Computed values

| Formula | Case | Method | Remark | TS bond length of the new H-N bond [Å] | TS bond length of the new Zr-H bond [Å] | H-H distance at the transition state (a bond that the reaction breaks) [Å] | TS bond length of the scissile Zr-N bond [Å] | Lower limit for the imaginary reaction-coordinate frequency of the activated complex [cm⁻¹] |
|---|---|---|---|---|---|---|---|---|
| α-cristobalite SiO2(101) with 4.9 single silanols per nm² | reaction O-Zr(NMe2)3* + H2 → O-ZrH(NMe2)2* + HNMe2 (co-reactant's ligand exchange; following O-H* + Zr(NMe2)4 → O-Zr(NMe2)3* + HNMe2; the grafted Zr is bonded to one O and one OH of the surface), 1.63 nm² cell | r2SCAN+rVV10 | the starting surface has a lower form | 1.24 | 2.06 | 1.11 | 2.42 | 671 |